Formula  Symmetry  System  Method  Remark  Result
glassy Zr<sub>2</sub>Al<sub>2</sub>O<sub>7</sub>  -  reaction Al-O + NH3 → Al-NH2 + H-O of one molecule with one Al-O bond, one site chosen for a low-lying TS, bond length 1.85 Å, attacked Al neighbors: 5 O, leaving O neighbors: 1 Al + 3 Zr, angles to the bond: 91°, 101°, 110°  PBE0-D3(BJ) on r2SCAN+rVV10 geometries  a learned potential made the glass  computed gap of the cell at Γ (before the molecule comes) 5.81 eV; computed gap of the cell at Γ (with the molecule beside it, before it reacts) 5.84 eV
gas-phase electron-impact dissociative ionization Zn(OAc) + e⁻ → Zn⁺ + OAc + 2e⁻  -  -  r2SCAN-D4//ωB97X-D3(BJ)  not checked against measurements  thermochemical threshold energy at 0 K 11.40 eV
gas-phase ion-pair formation e⁻ + tBuCl → tBu⁺ + Cl⁻ + e⁻  -  parent molecule: tert-butyl chloride  ωB97M-V//ωB97X-D3(BJ)  not checked against measurements  thermochemical threshold energy at 0 K 6.64 eV
gas-phase reaction GeCl2(NH3) → GeCl2 + NH3  -  -  a collision-limit estimate on ωB97M-V//PBE0-D3(BJ)  not checked against measurements  log10 of an upper bound on the high-pressure rate constant in s⁻¹ (200 °C) 7.8; log10 of an upper bound on the high-pressure rate constant in s⁻¹ (300 °C) 9.3; log10 of an upper bound on the high-pressure rate constant in s⁻¹ (400 °C) 10.4
adsorbed AlCl on Rh(211)  -  -  rev-vdW-DF2  -  zero-point energy change on adsorption 0.04 eV; net Bader charge on the adsorbate 1.13 e; work function change on adsorption (one adsorbate per 1.07 nm²) 0.42 eV; highest harmonic wavenumber of the adsorbate 519 cm-1
amorphous In-Ga-Zn oxide (In:Ga:Zn = 10:1:1)  -  O atom (bonded to 3 In and 1 Zn; 3.02 Å from the defect) at interstitial H (charge -1; as a hydroxyl; nearest metals In at 2.6 Å, In at 2.7 Å, In at 2.7 Å, In at 2.8 Å and In at 2.9 Å)  r²SCAN  not checked against measurements; a learned potential made the glass; it may ionize in a larger cell; metals trap two of the electrons, and in HSE06 such forms are almost never as stable as charge +1; without the cell's charged background, about 0.2 eV higher per unit of positive charge; with the core hole its sign may differ  initial-state O 1s binding-energy shift (relative to its element's mean in the defect-free film) 0.56 eV; initial-state O 1s binding-energy shift (relative to the same atom without the defect) 0.07 eV
coincidence interface of W(110) with N-terminated TiN(111)  -  14:13 surface unit cells, twist angle 0.8°, in-plane strain in TiN of 0.8% and -2.2%  r2SCAN+rVV10  the same calculation in r2SCAN missed its lab check; an idealized interface  work of adhesion 5.35 J/m²; work of separation (each face keeping its interfacial atoms) 5.69 J/m²
HfC  Fm-3m  coherent twin boundary through the anions on (111)  PBEsol on r2SCAN geometries  not checked against measurements  fault energy 1914 mJ/m²
gas-phase reaction LaO(OH)⁻ → La(OH) + O⁻  -  -  ωB97M-V//ωB97X-D3(BJ)  not checked against measurements  dissociation energy at 0 K 6.19 eV
bare Ru(0001) slab  -  C atom (in C12H13Ru; bonded to 2 H and 2 C; one of 2 alike) of reacted (benzene)(1,3-cyclohexadiene)ruthenium (split into C12H13Ru (on Ru) and H (on Ru)), θ = 0.99 nm⁻²  r2SCAN+rVV10  other products may be lower  shortest bond length C-H 1.09 Å; longest bond length C-H 1.10 Å; shortest bond length C-C 1.52 Å; longest bond length C-C 1.53 Å; height above the adsorbate-free surface's top heavy atom 4.3 Å
trigonal tantalum nitride Ta<sub>2</sub>N  P-31m, no. 162  tin on the nitrogen site (Sn<sub>N</sub>), lowest-energy inequivalent site  r²SCAN  not checked against measurements  solution energy (against bulk Sn and N2) 10.20 eV
methylated amorphous SiO<sub>2</sub> with 2.8 Si-CH<sub>3</sub>/nm² and 1.4 OH/nm² (model of SiOCH)  -  reaction O-H* + BCl3 → O-BCl2* + HCl, 10 Pa gas pressure, 1.45 nm² cell  transition-state theory on r2SCAN+rVV10  this method missed its lab check on sticking probabilities; one patch of a glass that a learned potential made; the slab may have a lower form  Arrhenius activation energy of the reaction from the adsorbed state (250 °C) 0.47 eV; log10 of the prefactor of the reaction from the adsorbed state in s⁻¹ (250 °C) 13.0; log10 of the rate constant of the reaction from the adsorbed state in s⁻¹ (250 °C) 8.5; log10 of the reverse rate constant in s⁻¹ (250 °C) 2.8; log10 of the reaction probability per collision (250 °C) -5.1
thermal ALD of TaSi2 on Si-terminated TaSi2(10-12) from TaF5, then SiH2Cl2  -  doses: 10 Pa for 2 s then 100 Pa for 10 s, with 5 s purges  a mean-field microkinetic model on RPBE//rev-vdW-DF2 (worse than guessing on published processes)  this model missed its lab check; some by-products' volatility is assumed; saturation is unsure, as dense layers rebuild the surface; no growth of TaSi2; that may be false, as this functional puts deposition too far uphill  net Si growth per cycle (100 °C) 0.00 atoms/nm²; net Ta growth per cycle (100 °C) 0.00 atoms/nm²; net Si growth per cycle (200 °C) 0.00 atoms/nm²; net Ta growth per cycle (200 °C) 0.00 atoms/nm²; net Si growth per cycle (300 °C) 0.00 atoms/nm²; net Ta growth per cycle (300 °C) 0.00 atoms/nm²
W native oxide, modeled as a-WO<sub>3</sub> with 4.1 OH/nm²  -  reaction MoO2Br2 → MoO2Br* + Br*, 10 Pa gas pressure, 1.46 nm² cell  transition-state theory on rev-vdW-DF2//r2SCAN+rVV10  this method missed its lab check on sticking probabilities; a lower path may exist; a structure isn't fully relaxed; one patch of a glass that a learned potential made; the product can fall back, so it assumes a further step that takes 1 s; the saddle may be that of another motion; with estimated vibrations  log10 of the net rate per site in s⁻¹, ignoring competing reactions (150 °C) -9.0; log10 of the net rate per site in s⁻¹, ignoring competing reactions (250 °C) -10.0; log10 of the net rate per site in s⁻¹, ignoring competing reactions (350 °C) -10.7; log10 of the net rate per site in s⁻¹, ignoring competing reactions (450 °C) -11.2
TiO<sub>2</sub>:La,F (α-PbO<sub>2</sub> structure, 1 La_Ti and 1 F_O per cell of 16 f.u.)  -  most stable of the configurations tested, unstressed  r2SCAN+rVV10  this method missed its lab check; the rutile cell is partly reconstructed; the rutile cell can't hold a distortion that may lower it; the α-PbO2-type cell is partly reconstructed; these methods wrongly put other TiO2 phases below rutile; the α-PbO2-type cell's phonons weren't tested  energy relative to the rutile phase -53.6 meV per formula unit
F interstitial in 2:3:1 (In:Ga:Zn) amorphous In-Ga-Zn oxide  -  charge state -1, fluoride ion, bond lengths F–Ga 1.99 Å and F–In 2.10 Å  r²SCAN  a learned potential made the glass  highest harmonic wavenumber of the defect's atoms, with the host held 466 cm-1; Bader charge of that F -0.80 e